trigonal Bi4GeS7 in No. 164, S vacancy (VS) by the study of a defect in DD-RSH-CAM (with r2SCAN+rVV10's lattice and size correction) -> energy distance from the anion vacancy's deepest charge transition level to the closer band edge with the DD-RSH-CAM hybrid functional 0.05 eV, donor ionisation energy EC − ED calculated with DD-RSH-CAM 0.05 eV
Ag2HgGeTeS3 in Cm, S vacancy by the study of a defect in DD-RSH-CAM (with r2SCAN+rVV10's lattice and size correction) -> energy distance from the anion vacancy's deepest charge transition level to the closer band edge with the DD-RSH-CAM hybrid functional 0.07 eV, donor ionisation energy EC − ED calculated with DD-RSH-CAM 1.01 eV